compound & symmetry & system & functional & remark & result \\
\hline
amorphous indium gallium zinc oxide with an atomic ratio of In:Ga:Zn = 2:3:1 & - & metal with the most spin at an O vacancy holding one H (charge 0; with one electron trapped on metals) & DFT-r2SCAN & not checked against measurements; a learned potential made the glass; this method's Ga and In couplings were 30 to 70% too small in two measured radicals; the isotropic part lacks core polarization; such forms are almost never the stable ones; some sites may ionize in a larger cell; some sites have a separate and much higher structure than the next lower charge's & mean ⁶⁹Ga Fermi-contact hyperfine coupling across 13 sites where that is Ga 2071 MHz; lowest isotropic hyperfine coupling of gallium-69 over 13 sites where that is Ga 894 MHz; highest isotropic hyperfine constant a$_{iso}$ for ⁶⁹Ga of 13 sites where that is Ga 3389 MHz; A$_{iso}$ of ⁶⁹Ga, 1σ scatter over 13 sites where that is Ga 897 MHz \\
bare (111)-oriented Al & - & band of the rock of CH3 bonded to N (the 3rd highest in wavenumber of 4 such; 2 modes per cell) at the reacting site after the step SiMe3(NMe2) → SiMe3* + NMe2*, 1.1 nm² per periodic cell & r²SCAN+rVV10 & such values missed their lab check in r2SCAN+rVV10; the product may have lower forms & ν̃_harm of the band's lowest-wavenumber component 1066 cm-1; position of the band's highest-lying mode in the harmonic approximation 1095 cm-1 \\
bare α-Al2O3(0001) & - & C atom (bonded to 2 H, N and C; one of 2 alike) of intact adsorbed HNEt2, coverage 0.73 per nm² & PBEsol ΔSCF on r²SCAN+rVV10 geometries & - & C 1s core-level binding energy (CLBE, from the surface's pre-adsorption vacuum level, aligned to one measured peak) 291.54 eV \\
Si$_{2}$H$_{6}$ on Si-terminated NiSi$_{2}$(111) with a preadsorbed PF$_{3}$ density of 1.7 × 10¹⁴ cm⁻² & - & slab cell with a surface area of 1.15 nm² & rev-vdW-DF2 & - & Si-H bond length of the adsorbed species 1.50 Å; d(Si–Si) in the adsorbate 2.35 Å \\
Al(CH$_{3}$CH(CH$_{2}$)CH$_{3}$)3(a) + ZrI$_{4}$(a) → Al(CH$_{3}$CH(CH$_{2}$)CH$_{3}$)3I(a) + ZrI$_{3}$(a) on Al-terminated D023-ZrAl$_{3}$ (110) & - & - & harmonic transition-state theory on rev-vdW-DF2 & this method missed its lab check on barriers; an adsorbate has partly split; only an estimate, as no saddle converged; a reactant or product has no intact minimum & base-10 logarithm of the per-site reverse rate constant in s⁻¹ at 300 °C and unit coverages 5.9 \\
the aqueous cleavage of the Hf-O bond of HfF3-OHf(OH)3 (a cluster model of HfO2) by H2O2 (keeping its O-O bond) & - & 3 further explicit waters, etchant at 1 mol/L, a path on which the metal first binds the new group & ωB97M-V/SMD//B3LYP-D4 & this method missed its lab check; in ωB97M-V/SMD it lies below a neighboring minimum, so is no barrier from that side; includes the metal's uptake of water; the metal may hold too few waters; forms with a further bridge, which can be much lower, were left out & TS3 free energy referenced to the free reactants (H transfer, 25 °C) -138.4 kJ/mol \\
tetragonal (P42/nmc) ZrO$_{2}$:Y with Y at a cation-site fraction of 12.5% and compensating V_O at an O-site fraction of 3.12% & - & -2% biaxial strain relative to the polar phase's (001) plane, lowest-energy orientation for this phase, one Zr$_{28}$Y$_{4}$O$_{62}$ SQS cell & DFT (LDA) & not checked against measurements & shortest pseudocubic lattice parameter 4.955 Å; intermediate-length cell edge in the pseudocubic setting 5.106 Å; longest pseudocubic lattice constant 5.115 Å \\
4H-SiC & - & complex formed by a silicon-on-carbon antisite and the oxygen interstitial, 4H polytype, charge +1, spin 1/2, on the quasi-cubic site of C, about C1 symmetry, nucleus: Si with 4 C at 1.87 to 1.89 Å, 4.63 Å from the atom with the most spin & r²SCAN on HSE06 geometries & this charge is never the stable one & local spin population from Voronoi analysis 0.044 electrons \\
transition state in the aqueous cleavage of the Si-Cl bond of Si(SiH3)3-Cl (a cluster model of silicon after a halogen's etch) by water & - & 6 further explicit waters, in pure water, direct path with no adduct; at this point: Si-O forms, Si-Cl breaks and H transfer & ωB97M-V/SMD//B3LYP-D4 & - & Si–Cl(leaving group) Wiberg bond index 0.35; central Si atomic charge (IAO) 0.33 e; IAO atomic charge on the departing Cl atom -0.65 e; Si-O Wiberg bond order (forming bond) 0.41 \\
Ag in place of one Si atom 4.5 Å below the Si-terminated hexagonal MoSi2(10-11) surface & - & - & BEEF-vdW on rescaled rev-vdW-DF2 geometries & the same calculation in rev-vdW-DF2 missed its lab check on pure metals & Ag_Si defect formation energy with chemical potentials from solid Ag and solid Si 2.74 eV \\
entrance-channel complex of gas-phase protonolysis, Zr(N(CH$_{3}$)$_{2}$)4 + N$_{2}$H$_{4}$ → Zr(N(CH$_{3}$)$_{2}$)3(NH$_{2}$NH) + HN(CH$_{3}$)$_{2}$ & - & spin singlet & ωB97X-D3(BJ) & - & Zr–N separation for the bond that undergoes scission in the reaction 2.08 Å; Mayer bond order (MBO) of the Zr–N bond cleaved during the reaction 0.82; H–N separation for the bond that undergoes scission in the reaction 1.02 Å; Mayer bond order (MBO) of the H–N bond cleaved during the reaction 0.98; Zr–N distance (bond formed in the reaction) 2.55 Å; Mayer bond index of the Zr-N bond that the reaction creates 0.32 \\
the second transition state in the aqueous cleavage of the Hf-O bond of HfF3-OHf(OH)3 (a cluster model of HfO2) by HF & - & 3 further explicit waters, etchant at 1 mol/L, a path on which the metal first binds the new group; at this point: Hf-O breaks & ωB97M-V/SMD//B3LYP-D4 & - & Hf–O(leaving group) Wiberg bond index 0.06; central Hf atomic charge (IAO) 1.95 e; IAO atomic charge on the departing O atom -0.84 e \\
a-Ga-Zn-O (cation ratio Ga:Zn = 1:1) & - & Ga atom (bonded to 5 O; to 4 O without the defect; 2.49 Å from the defect) at interstitial H (charge +1; as a hydroxyl; nearest metals Zn at 2.5 Å, Ga at 2.5 Å, Ga at 2.5 Å, Ga at 2.6 Å and Zn at 2.8 Å) & DFT-r2SCAN & not checked against measurements; a learned potential made the glass; includes a lasting rearrangement of the glass; without the cell's charged background, about 0.2 eV higher per unit of positive charge; with the core hole its sign may differ & Ga 1s XPS binding energy shift (initial-state approximation) referenced to the mean of all Ga sites in the defect-free film 0.00 eV; change in the atom's initial-state Ga 1s binding energy on introducing the defect 0.10 eV \\
the transition state of the gas-phase ligand exchange MoO2F2 + BCl3 → MoO2ClF + BCl2F & - & singlet path & ωB97X-D3(BJ) & - & bond-forming B···F distance 1.92 Å; Mayer bond order of the developing boron–fluorine bond 0.31 \\
hydrogen-passivated Si$_{0.5}$Ge$_{0.5}$(100)-2×1 surface (one H on each dimer atom) & - & surface Si atom (bonded to 3 Ge, and to Si of the adsorbate; level with the adsorbate-free surface's top heavy atom) beside the adsorbed product of the step Si-H* + SiH2(NEt2)2 → Si-SiH2(NEt2)* + HNEt2, adsorption density 0.82 nm⁻² & r²SCAN ΔSCF on r²SCAN+rVV10 geometries & its lab check passed, but had no case like this; one random arrangement of the alloy; the product may have lower forms & Si 2p3/2 core-level binding energy (CLBE, from the surface's pre-adsorption vacuum level, aligned to one measured peak) 103.81 eV; silicon 2p3/2 core-electron binding energy shift (ΔCEBE) from the same level in the substrate -0.14 eV; initial-state term of ΔE$_{B}$(Si 2p3/2) relative to the substrate line -0.20 eV; final-state term of ΔE$_{B}$(Si 2p3/2) relative to the substrate peak 0.06 eV \\
sinoite (Si$_{2}$N$_{2}$O) & - & complex formed by an aluminum-on-silicon substitution and a boron-on-silicon substitution, defect charge -1, electron spin 1/2, point symmetry ~C1 & DFT-HSE06 & - & integrated spin density summed over all Al sites 0.00 electrons; integrated spin density summed over all B sites -0.01 electrons; integrated spin density summed over all N sites 0.93 electrons; integrated spin density summed over all O sites 0.07 electrons; integrated spin density summed over all Si sites 0.01 electrons \\
adsorbate-free Ir (111) facet & - & surface Ir atom (bonded to 9 Ir, and to C of the adsorbate; 0.1 Å above the adsorbate-free surface's top heavy atom; one of 2 alike) beside intact adsorbed CH2, adsorption density 0.98 nm⁻² & r²SCAN ΔSCF on r²SCAN+rVV10 geometries & at best metastable, as a reacted form is lower & binding energy of the Ir 4f7/2 photoemission line (zero at the Fermi level, calibrated using one measured line) 60.52 eV; iridium 4f7/2 core-electron binding energy shift (ΔCEBE) from the same level in the substrate -0.29 eV; initial-state term of ΔE$_{B}$(Ir 4f7/2) relative to the substrate line -0.37 eV; final-state term of ΔE$_{B}$(Ir 4f7/2) relative to the substrate peak 0.08 eV \\
decomposition step of surface-bound cyclic CH$_{2}$CH$_{2}$CH$_{2}$CH$_{2}$CH$_{2}$CH$_{2}$CHCH to cyclic CH$_{2}$CH$_{2}$CH$_{2}$CHCH$_{2}$CH$_{2}$CHCH plus adsorbed H on Rh(100) & - & - & rev-vdW-DF2 & this method missed its lab check & forward activation barrier from the adsorbed reactant 0.66 eV; E$_{a}$,app (from the gas-phase reactant) -1.20 eV \\
O vacancy in amorphous In–Ga–Sn–O with a cation ratio In:Ga:Sn of 1:1:1 & - & - & DD-PBE0 & a learned potential made the glass; not checked against measurements; only 6 of 12 sites gave a value; in r2SCAN it would probably ionise first at most sites; a larger cell would probably lower r2SCAN's barrier at most sites & σ of the lowest one-hop vacancy barrier over sites, charge 0 0.43 eV \\
the reaction N(CH3)2* → CH3NCH2* + H* on Ni/Si-terminated NiSi(010) (axes b < a < c) & - & - & r²SCAN+rVV10//rev-vdW-DF2 & the same calculation in rev-vdW-DF2 missed its lab check; the barrier may be too low, as DFT didn't follow the whole path & forward activation barrier from the adsorbed reactant 0.68 eV \\
bare (111)-oriented Cu & - & band of the rock of CH3 bonded to Si (the 3rd highest in wavenumber of 3 such; one mode per cell) at the reacting site after the step SiMe3(NMe2) → SiMe3* + NMe2*, 0.9 nm² per periodic cell & r²SCAN+rVV10 & such values missed their lab check in r2SCAN+rVV10; the product may have lower forms & ω$_{harm}$ 683 cm-1; harmonic freq. (deuterated, H → D) 511 cm-1 \\
amorphous Ga-Zn oxide (Ga:Zn = 1:2) & - & Ga atom (neighbours O at 1.82, 1.84 and 1.86 Å; H at 1.68 Å; nearest metal Zn at 2.77 Å; 1.68 Å from the defect) at an O vacancy with one H 4.0 Å away (charge -1; as H on metal; the missing O was bonded to 1 Ga and 2 Zn; the metals nearest to the vacant site are Zn at 1.4 Å, Zn at 1.7 Å, Ga at 2.1 Å, Ga at 3.1 Å and Zn at 3.2 Å) & r²SCAN ΔSCF & not checked against measurements; a learned potential made the glass; metals trap two of the electrons, and in HSE06 such forms are almost never as stable as charge +1; without the cell's charged background, about 0.2 eV higher per unit of positive charge & Ga 2p core-level binding energy shift relative to the Ga average in the defect-free film 0.06 eV \\
gaseous GaCl(PH3) & - & name: chloro(phosphine)gallium & G0W0@ωB97X-D3(BJ)//ωB97X-D3(BJ) & not checked against measurements & vertical ionization energy from occupied level 8 (counted from the HOMO, degenerate levels as one) 21.3 eV; vertical ionization energy from occupied level 9 (counted from the HOMO, degenerate levels as one) 23.8 eV; vertical ionization energy from occupied level 10 (counted from the HOMO, degenerate levels as one) 26.1 eV; vertical ionization energy from occupied level 11 (counted from the HOMO, degenerate levels as one) 26.4 eV \\
monoclinic HfO2 & P21/c & Ca on Hf's site, charge -1, spin 1/2, about C1 symmetry, nucleus: O with 2 Hf at 1.96 to 2.04 Å and 1 Ca at 2.20 Å, 2.93 Å from the atom with the most spin & DFT-HSE06 & this charge is never the stable one & p contribution to the site's PAW-sphere spin magnetisation 0.014 electrons \\